DFT results

1. K4NaAt5 (R-3m): hybrid DFT (HSE06) ΔHf -1.67 eV atom⁻¹